Calculated properties

When the initial uptake of (cyclopentadienyl)tris(dimethylamido)hafnium after the inhibitor trichloro(propyl)silane (100 Pa; a layer with a one-molecule gap in each cell wherever it stays) on bare W(110) as against amorphous SiO$_2$ with 4.1 × 10¹⁴ OH/cm² (precursor at 10 Pa) is calculated with transition-state theory on rev-vdW-DF2//r2SCAN+rVV10 (no better than guessing on published processes) (remark: this method missed its lab check on sticking probabilities; first steps on ideal surfaces, not a film's selectivity; one patch of a glass that a learned potential made; the slab has a lower form; this approach missed its lab check on selectivity; uptake on W(110) is rough), the log10 of the uptake rate on W(110) over that on SiO2 (150 °C) is 0.0 and the log10 of the uptake rate on W(110) over that on SiO2 (250 °C) is 0.0. We ran ωB97M-V//ωB97X-D3(BJ) on the gas-phase dissociative electron attachment e⁻ + InMe2(OiPr) → InMe2 + OiPr⁻ (remark: not checked against measurements) and found that its thermochemical threshold energy at 0 K is 1.73 eV. We ran r²SCAN on antipolar orthorhombic (Pbca) Hf0.5Zr0.5O2 with Ge on 6.25% of the cation sites (clamped to the polar phase's (001) plane at +3% biaxial strain, in its own lowest orientation, one quasi-random Hf15Zr15Ge2O64 cell) (remark: not checked against measurements) and found that its shortest edge of the pseudocubic cell is 4.892 Å, its middle edge of the pseudocubic cell is 5.179 Å and its longest edge of the pseudocubic cell is 5.461 Å. We ran HSE on V_O in a-In-Ga-Zn-O (In:Ga:Zn = 1:3:6) (Fermi level at the conduction band minimum, against ½O2) (remark: a learned potential made the glass; not checked against measurements) and found that its standard deviation over samples of the formation energy at the most stable site (charge +2) is 0.24 eV and its standard deviation over samples of the formation energy at the most stable site (charge 0) is 0.14 eV. We ran DD-PBE0 on r2SCAN+rVV10 geometries on perovskite SrTiO3 with 1 Ba for Sr in 4 formula units ((001) film clamped to the lattice of SrRuO3, space group Pm) (remark: not checked against measurements; for one orientation of the dopants) and found that its calculated band gap is 3.32 eV. When the aqueous cleavage of the Si-H bond of SiH(SiH3)2-H (a cluster model of silicon) by F⁻ (4 further explicit waters, etchant at 1 mol/L, associative path) is calculated with LC-ωPBE-D3(BJ)/SMD//B3LYP-D4 (remark: this method missed its lab check), the Gibbs energy of the reactant complex relative to the separated reactants (25 °C) is 29.1 kJ/mol, the Gibbs energy of the first transition state relative to the separated reactants (Si-F forms, 25 °C) is 72.7 kJ/mol, the Gibbs energy of the intermediate relative to the separated reactants (adduct, 25 °C) is 60.5 kJ/mol, the Gibbs energy of the second transition state relative to the separated reactants (Si-H breaks and H transfer, 25 °C) is 115.6 kJ/mol and the Gibbs energy of the product complex relative to the separated reactants (25 °C) is 3.0 kJ/mol. When α-PbO2-type TiO2 with 2 Y for Ti and 2 Cl for O in 8 formula units (lowest arrangement found, stress-free) is calculated with LDA (remark: the same calculation in r2SCAN+rVV10 missed its lab check; the α-PbO2-type cell is probably only metastable; the α-PbO2-type cell is partly reconstructed; these methods wrongly put other TiO2 phases below rutile; the α-PbO2-type cell's phonons weren't tested), the energy relative to the rutile phase is -61.6 meV per formula unit. We ran ωB97M-V/SMD//B3LYP-D4 on the second intermediate in the aqueous cleavage of the Si-O bond of Si(C2H5)(OH)2-OSiH3 (a cluster model of a low-k film or a silane's monolayer) by HF with H3O⁺ (3 further explicit waters, etchant at 1 mol/L, its parts already together, associative path; at this point: adduct) and found that its Si-O Wiberg bond order (bond to the leaving group) is 0.36, its intrinsic atomic orbital charge on the central Si is 1.84 e, its intrinsic atomic orbital charge on the leaving O is -0.86 e and its Si-F Wiberg bond order (new bond) is 0.53. We ran r2SCAN+rVV10 on the reaction Ga(acac)2* + F* + Hacac(g) → Ga(acac)3* + HF(g) at a top Ga atom (originally bonded to 5 F) on 5-fold site on the GaF$_3$(01$\bar{1}$2) surface (2.01 nm² cell) (remark: not checked against measurements; a state may be metastable) and found that its reaction energy of the ligand's uptake is 1.12 eV. When tricarbonyl(2,3-dimethylbutadiene)ruthenium adsorbed on Ru(0001), with a full layer of H in fcc hollows (coverage 0.99 per nm², intact) is calculated with rev-vdW-DF2 (remark: not checked against measurements), the adsorption energy (negative if bound) is -0.56 eV. When gaseous Fe(NO)2 (name: dinitrosyliron) is calculated with binary-encounter-Bethe (BEB) theory on Hartree-Fock orbitals with an ωB97M-V threshold (remark: not checked against measurements; its ionization threshold is unsure; Hartree-Fock's electronic state may differ from DFT's; spin-contaminated), the electron-impact ionization rate coefficient (Maxwellian electrons, kT = 2 eV) is 1.6e-16 m³/s, the electron-impact ionization rate coefficient (Maxwellian electrons, kT = 3 eV) is 1.2e-15 m³/s, the electron-impact ionization rate coefficient (Maxwellian electrons, kT = 5 eV) is 8.2e-15 m³/s and the electron-impact ionization rate coefficient (Maxwellian electrons, kT = 10 eV) is 4.6e-14 m³/s. We ran ωB97M-V/C-PCM//B3LYP-D4 on the aqueous cleavage of the Si-N bond of SiF3-N(SiH3)2 (a cluster model of silicon nitride) by NH2O⁻ (3 further explicit waters, etchant at 1 mol/L, associative path) (remark: this method missed its lab check; rough, as its top isn't a saddle; ωB97M-V's Si-N barriers are far below those from measured etch rates) and found that its Gibbs energy barrier at 25 °C (largest rise from the reactants or any minimum reached first) is 344.7 kJ/mol and its log10 of the Eyring rate per bond in s⁻¹ (25 °C, 1 mol/L of etchant) is -47.6. When an adsorbed magnesium cluster of 2 atoms on clean α-Al$_2$O$_3$(0001) (lowest form found, unreacted with the surface) is calculated with GGA-PBEsol (remark: the same calculation in r2SCAN+rVV10 missed its lab check), the binding energy per atom against isolated adatoms (positive if bound) is -0.03 eV, the energy to detach one atom as an isolated adatom is -0.07 eV, the energy per atom relative to the bulk metal is 0.46 eV and the binding energy per atom against free atoms (positive if bound) is 1.26 eV. We ran PBEsol on r2SCAN geometries on substitutional Ge on the Ga site at the (111) intrinsic stacking fault in cubic GaSb [F$\bar{4}$3m, cubic] (charge +1) (remark: not checked against measurements) and found that its segregation energy (on the site nearest the fault plane, negative if bound, from the side of the polar fault on which the guest's energy is lower) is -0.005 eV and its segregation energy (on the lowest site near the fault, negative if bound, from the side of the polar fault on which the guest's energy is lower) is -0.006 eV. When breakdown of CF$_3$CO* into CF$_3$* and CO* on an Rh(111) surface carrying a preadsorbed I layer of 4.0 atoms per nm² (1.01 nm² cell) is calculated with optB88-vdW//rev-vdW-DF2 (remark: not checked against measurements), the reaction energy (each species adsorbed separately) is -0.90 eV. We ran ωB97X-D3(BJ) on gaseous AlHMe2⁺ (doublet, cation of: hydridodimethylaluminium (DMAH)) and found that its zero-point energy is 2.055 eV. We ran HSE06 at r2SCAN's lattice on the H interstitial adjacent to an In monovacancy (H$_{i}$–V$_{In}$) in ZB InP (charge -2, C3v symmetry) and found that its bond length H-P (at the defect, 64-site cell, one k-point) is 1.417 Å. When an O atom (bonded to 2 Ga and 1 Zn; 3.62 Å from the defect) at interstitial H (charge +1; as a hydroxyl; nearest metals Ga at 2.4 Å, In at 2.4 Å, In at 2.7 Å, Zn at 2.8 Å and Zn at 3.0 Å) in amorphous phase of In-Ga-Zn-O with 2:1:2 cation stoichiometry is calculated with r²SCAN (remark: such values missed their lab check; a learned potential made the glass), the quadrupole coupling C_Q of ¹⁷O is 4.60 MHz and the field-gradient asymmetry η is 0.31. When monoclinic (P21/c) Hf0.5Zr0.5O2 with Y on 12.5% of the cation sites, Ce on 6.25% of the cation sites and compensating vacancies on 3.12% of the O sites (stress-free, one quasi-random Hf13Zr13Y4Ce2O62 cell) is calculated with r2SCAN+rVV10 (remark: the monoclinic phase is strongly distorted), the mean Bader charge of Y is 2.25 e, the mean Bader charge of Hf is 2.71 e, the mean Bader charge of Zr is 2.68 e, the mean Bader charge of Ce is 2.40 e and the mean Bader charge of O is -1.35 e. We ran r2SCAN+rVV10 on the etch step (*Ge)(*GeH)(*Si)SiH + HCl(g) → (*Ge)(*GeH)(*Si)SiCl + H2(g) (HCl replacing H) on Si0.5Ge0.5(100)-(2×1), with one H on each dimer atom (at a site where one Si atom starts bonded to H at 1.49, Si at 2.36, Ge at 2.40, Ge at 2.45 Å, 1.22 nm² cell) (remark: not checked against measurements; one random arrangement of the alloy) and found that its adsorption energy before reaction (negative if bound) is -0.17 eV, its reaction energy (from the separated reactants to the separated products) is -0.86 eV, its reaction energy (from the separated reactants to the adsorbed products, before desorption) is -0.89 eV and its desorption energy of the gaseous product is 0.03 eV. When an unsupported 4-cation-layer ZrO$_2$ (001) slab cleaved from the monoclinic P21/c phase (in-plane lattice relaxed, with areas as cut, bare) is calculated with LDA on r2SCAN+rVV10 geometries (remark: not checked against measurements; the film left that phase as it relaxed, and what it became depends on the search), the excess energy per surface area (mean of both faces, relative to the crystal) is 1.187 J/m², the energy relative to the bulk monoclinic (P21/c) phase is 497.3 meV per cation and the magnitude of the difference between its faces' vacuum levels is 0.00 eV. We ran r²SCAN on an O atom (of a hydroxyl; neighbours Zn at 2.00 Å (which has 4 O), Zn at 2.01 Å (4 O), Zn at 2.06 Å (4 O); H at 0.998 Å; 1.0 Å from the defect) at interstitial H (charge -1; as a hydroxyl; nearest metals Zn at 2.4 Å, Zn at 2.4 Å, Zn at 2.5 Å, Zn at 2.5 Å and Ga at 2.6 Å) in underdense amorphous InGaZnO$_4$ of density 4.75 g/cm³ (remark: not checked against measurements; a learned potential made the glass; it may ionize in a larger cell; metals trap two of the electrons, and in HSE06 such forms are almost never as stable as charge +1; without the cell's charged background, about 0.2 eV higher per unit of positive charge; with the core hole its sign may differ) and found that its initial-state O 1s binding-energy shift (relative to its element's mean in the defect-free film) is 0.51 eV and its initial-state O 1s binding-energy shift (relative to the same atom without the defect) is 0.56 eV. When gaseous GeH3(SiMe3) (name: (trimethylsilyl)germane) is calculated with PBE0-D3(BJ)//ωB97X-D3(BJ), the vertical ionization energy is 9.27 eV. When a gain peak (mostly the bend of OH bonded to Hf and Si) in the infrared difference spectrum (after less before, reacting groups only, field normal to the surface, 20 cm-1 line width) of the step O-H* + HfBr4 → O-HfBr3* + HBr on α-cristobalite SiO2(101) with 4.9 single silanols per nm² (1.6 nm² cell) is calculated with r2SCAN+rVV10 (remark: such values missed their lab check in r2SCAN+rVV10; the product may have lower forms), the harmonic wavenumber is 1151 cm-1. We ran r²SCAN on B on C's site next to interstitial O in 4H-SiC [P63mc] (4H polytype, charge -1, on the C site with 4 Si at 1.89 Å) (remark: such values missed their lab check; the frozen core may make Si's shifts 10 to 20% too large) and found that its initial-state Si 2p binding-energy shift from the perfect crystal (mean over 2 atoms 2.0 Å from the defect's centre) is -1.32 eV, its initial-state Si 2p binding-energy shift from the perfect crystal (one atom 2.1 Å from the defect's centre) is -0.45 eV, its initial-state Si 2p binding-energy shift from the perfect crystal (one atom 2.4 Å from the defect's centre) is -1.20 eV, its initial-state Si 2p binding-energy shift from the perfect crystal (one atom 2.5 Å from the defect's centre) is -0.09 eV and its initial-state Si 2p binding-energy shift from the perfect crystal (one atom 4.2 Å from the defect's centre) is -0.51 eV. We ran RPBE on rescaled PBEsol geometries on cleavage through a sheet of Cu on Co sites in the (0001) plane of Co [P63/mmc] (4.78 Cu per nm² or 1 per 4 primitive cells of the plane, neutral cell, cut between atomic planes 1.98 Å apart) (remark: the same calculation in PBEsol missed its lab check) and found that its change in the relaxed work of separation per Cu atom (its segregation energy from the crystal to the new surface, negative if it embrittles) is -0.40 eV and its relative change in the relaxed work of separation (from the pure crystal's) is -7.6 %. We ran r2SCAN on r2SCAN+rVV10 geometries on an S atom (bonded to H and C, and to 2 W of the surface) of intact adsorbed EtSH on bare (110)-oriented tungsten surface (coverage 0.88 per nm²) (remark: at best metastable, as a reacted form is lower) and found that its Bader charge of S (ground state) is -0.26 e, its Bader charge of S (with the core hole, counting its charge) is -0.41 e and its adsorbate's gain of Bader electrons with the core hole (which overstates the charge transfer) is 0.77. When the reaction O-H* + Ru(tmm)(CO)3 → O-Ru(CO)3(tmm·H)* (Ru(tmm)(CO)3 = tricarbonyl(trimethylenemethane)ruthenium) at a full inhibitor layer of aniline (bound by aniline + OH* → C6H6N* + H2O; 4.2 per nm²) on amorphous HfO$_2$ with 6.7×10¹⁴ OH/cm² (1.19 nm² cell) is calculated with optB88-vdW//r2SCAN+rVV10 (remark: not checked against measurements; from a constrained structure, not a true saddle; one patch of a glass that a learned potential made), the transition-state energy (relative to the separated reactants) is 3.82 eV, the activation barrier (from the adsorbed state) is 4.45 eV and the shift of the transition-state energy by the inhibitor (inhibited less uninhibited surface, each at its best site) is 3.57 eV. We ran r2SCAN+rVV10 on polar orthorhombic (Pca21) Hf0.5Zr0.5O2 ((111) film at +3% biaxial strain, one quasi-random Hf16Zr16O64 cell, uniform polarization reversal with the polar and spacer layers swapping roles) (remark: this method missed its lab check; another path to the same state is lower; real films switch at far lower fields) and found that its intrinsic coercive field from the path's steepest slope (forward) is 12.0 MV/cm and its intrinsic coercive field from the path's steepest slope (backward) is 11.9 MV/cm. When Mo on Ti's site in amorphous Ti35Al15N50 (mean over sites) is calculated with RPBE on r2SCAN geometries (remark: not checked against measurements; a learned potential made the glass; the electronic state varies in some hops; some hops differ from the host atom's; sites were chosen for an easy hop of the host's atom), the activation energy of the vacancy hop relative to Ti's own (barrier difference less binding) is 0.28 eV. We ran LAK on r2SCAN geometries on an O atom (bonded to 4 Zn; 3.41 Å from the defect) at interstitial H (charge +1; as a hydroxyl; nearest metals Zn at 2.4 Å, Zn at 2.6 Å, Zn at 2.6 Å, In at 2.7 Å and In at 2.8 Å) in amorphous ternary oxide containing indium and zinc in a mole ratio of 1 to 2 (remark: such values missed their lab check; a learned potential made the glass) and found that its quadrupole coupling C_Q of ¹⁷O is 2.95 MHz. We ran ωB97X-D3(BJ) on gaseous SeBr3⁺ (singlet, cation of: selenium tribromide) and found that its harmonic wavenumber (mode 1 of 6 in ascending order) is 104 cm-1, its harmonic wavenumber (mode 2 of 6 in ascending order) is 104 cm-1, its harmonic wavenumber (mode 3 of 6 in ascending order) is 140 cm-1, its harmonic wavenumber (mode 4 of 6 in ascending order) is 322 cm-1, its harmonic wavenumber (mode 5 of 6 in ascending order) is 339 cm-1 and its harmonic wavenumber (mode 6 of 6 in ascending order) is 339 cm-1.